Calculations on PtHfS₂Se₂ in P3m1 with optB88-vdW yield a calculated maximum bandgap in the neighbourhood of the Fermi energy of 0.406 eV and a calculated HOMO-LUMO energy gap ΔE_HL of 0.406 eV.

With r2SCAN, we obtain for the (001) Rh₂CrTe₄ surface in C2/m (slab thickness = 17.8 Å) (remark: doubtful: it includes the strain energy of another functional's geometry) a surface energy γ of 1.09 J m⁻².

With r2SCAN, we obtain for a neutral boron antisite on the beryllium site (11-fold site) in Be₄B in P4/nmm (periodic cell with 40 atoms) an average outward displacement of the defect's nearest neighbors of -0.031 Å and a greatest distance moved by any host atom of 0.076 Å.

Calculations on AlGa₇SiAs₇ in P1 (two solute atoms near each other) with PBEsol+D3(BJ) (remark: doubtful: it includes the strain energy of another functional's geometry) yield an energy of the pair relative to the two isolated defects of -0.003 eV.

Calculations on the (110) In₂ZnLa₃ surface in P4/mmm (slab thickness = 10.6 Å) with r²SCAN+rVV10+SOC (remark: doubtful: it includes the strain energy of another functional's geometry) yield a surface energy γ of 0.95 J m⁻².

With PBEsol, we obtain for the (110) MoZr₅ surface in P4/mmm (slab thickness = 7.0 Å) a vacuum work function of 4.18 eV.

With PET-OMat-S (machine-learned potential), we obtain for the (101) Al₅Co₄V surface in P4/mmm (slab thickness = 5.5 Å) a surface energy γ of 2.46 J m⁻².

Calculations on AgAl3P2Te2 in P-4m2 with HSE06 yield a calculated electronic band gap of 1.24 eV.

Calculations on ordered MgGe₀.₅Sn₀.₅N₂ in I4̄ with HSE06 yield a calculated electronic band gap of 3.04 eV.

Calculations on a (010)-cut slab of MnB₄ (thickness t ≈ 11 Å) with r2SCAN yield a calculated electronic band gap of 0.00 eV.

With r2SCAN, we obtain for the (100) surface of Hf3CoGe2 in Pnma (15.8 Å film) a DOS within ~0.2 eV of E_F of 0.634 states/eV per atom.

With PBEsol, we obtain for the (100) Al₅NiCo₂ surface in I4mm (slab thickness = 9.9 Å) a surface energy γ of 1.63 J m⁻².

With PBEsol, we obtain for selenium at the phosphorus position (site 3 of 4) in Al₅Ga₂P₄As₃ in R3m (substituted fraction x = 1/16) a calculated maximum bandgap in the neighbourhood of the Fermi energy of 0.818 eV and a calculated HOMO-LUMO energy gap ΔE_HL of 0.000 eV.

Calculations on ordered CuIn₀.₇₅Ga₀.₂₅O₂ in P2/m with HSE06 yield a calculated maximum bandgap in the neighbourhood of the Fermi energy of 1.786 eV and a calculated HOMO-LUMO energy gap ΔE_HL of 1.786 eV.

With r2SCAN, we obtain for nickel at the rhodium position in Ga₅RhSc in P4/mmm (substituted fraction x = 1/4) a lattice constant a of 4.188 Å, a lattice parameter c of 6.612 Å, an average distance from the dopant site to its 8 nearest neighbors of 2.447 Å and a change in average atomic volume of -1.290 %.

With PBEsol, we obtain for gallium at the tin position in Cr3Si-type SnMo₃ (substituted fraction x = 1/8) a substitution energy E_sub of -0.83 eV.